## D019 Ti3Sn (P63/mmc)
r2SCAN+rVV10 results
density of states N(E) averaged over approximately EF ± 0.4 eV: 1.091 states/eV per atom

## Li2SrSnSe4 (I-42m), (100) surface, 3.5 Å film
PBEsol+D3(BJ) results
ionization energy: 5.71 eV

## F3PS4Sn3 (No. 146), neutral sulfur vacancy (VS) (site 2 of 2), 33 atoms per supercell, pure elements as reference
HSE06 hybrid DFT results
remark: doubtful: it includes the strain energy of another functional's geometry
E_f: 0.76 eV

## Hf6CN5 (Cmmm), (010) surface, 6.8 Å film
r2SCAN meta-GGA results
remark: doubtful
WF: 2.06 eV

## Na2ThF6 (P-31m), neutral F vacancy, 27-atom cell
DFT-LDA results
net spin magnetization integrated over the cell: 1 μB
largest atomic spin magnetic moment: 0.241 μB

## MoS4Te4W3 (No. 8), 2D slab, number of layers: 2
DFT-LDA results
EA: 4.06 eV

## Ce2Cu2Mg(1 0 0) surface (No. 127), 3.9 Å thick film
DFT (PBEsol) results
surface energy per unit area: 1.32 J/m2

## AgOSeY(11-20) surface (No. 166), 5.9 Å thick film
DFT-LDA results
remark: doubtful: the cells may differ in a second way, such as a distortion that only some of them made, so their differences needn't come from the stated change
EA: 3.58 eV

## V8AlGe2 (C2/m), (001) surface, 5.6 Å film
HSE06 hybrid DFT results
density of states N(E) averaged over approximately EF ± 0.2 eV: 0.571 states/eV per atom

## HfMgMnSe4 (No. 74), neutral manganese vacancy (VMn), 28 atoms per supercell, pure elements as reference
DFT (PBEsol) results
E_f: 0.79 eV

## Pt7Sb2Sn (No. 139)
HSE06 hybrid DFT results
density of states N(E) averaged over approximately EF ± 0.2 eV: 0.170 states/eV per atom

## Zr4NiS8 (C2/m), neutral C interstitial, 26-atom cell, from the pure elements
optB88-vdW results
E_f: 4.73 eV

## Nb3Te (Pm-3n)
WC results
calculated bandgap energy: 0.00 eV
expt.: band gap = 0 eV (A15, a metal, no gap)

## ScSH (P-6m2), (11-20) surface, 8.7 Å film
r2SCAN meta-GGA results
calculated lowest direct band-gap energy E_dir: 1.870 eV

## HfN3VZr(0 1 0) surface (No. 44), 6.7 Å thick film
DFT (PBEsol) results
density of states N(E) averaged over approximately EF ± 0.2 eV: 0.507 states/eV per atom
spin polarization ratio near the Fermi energy: -4.69 %
largest atomic spin magnetic moment: 0.165 μB

## Ag4Au5Zn4(1 1 0) surface (No. 87), 14.2 Å thick film
r2SCAN meta-GGA results
density of states N(E) averaged over approximately EF ± 0.2 eV: 0.293 states/eV per atom

## BaBi4Mg2Sr (No. 107)
DFT (PBEsol) results
E_form: -0.65 eV per atom

## Ge2O8TiZr (No. 82)
RPA@r2SCAN results
ΔH_mix relative to ZrGeO4 (I41/a) and TiGeO4 (I41/a): 16.98 meV atom⁻¹

## Al7CuY2 (No. 99), neutral antisite aluminum on the yttrium sublattice (AlY) (next to 16 Al), supercell size: 30 atoms
DFT (PBEsol) results
density of states N(E) averaged over approximately EF ± 0.4 eV: 0.349 states/eV per atom

## Cd4Se7TeZn4 (No. 156), indium replacing cadmium (InCd) (site 3 of 4), 1 of 12 replaced
HSE06 hybrid DFT results
calculated maximum bandgap in the neighbourhood of the Fermi energy: 1.039 eV
calculated energy gap between occupied and unoccupied states: 0.000 eV

## Hf2Zr3S7Se3, Sn substituting for Hf (next to 2 S and 4 Se) in a sheet, 1 in 4
TASK results
ionization energy: 6.53 eV

## Y8CSe3S4 (R-3m), neutral S vacancy (site 2 of 2), 32-atom cell
MS0 results
density of states N(E) averaged over approximately EF ± 0.4 eV: 0.363 states/eV per atom

## SSe3W2 (No. 25), neutral tungsten vacancy (VW) (site 3 of 4), supercell size: 24 atoms
r2SCAN+D3(BJ) results
mean outward displacement of first-shell atoms from the defect site: -0.013 Å
displacement d_max of the most displaced host atom: 0.072 Å

## ZrI2 (zirconium diiodide), neutral zirconium vacancy (VZr) in a sheet, supercell size: 36 atoms
HSE06 hybrid DFT results
remark: doubtful: the run may have ended in a false, metastable or unconverged electronic or spin state
ionization energy: 4.42 eV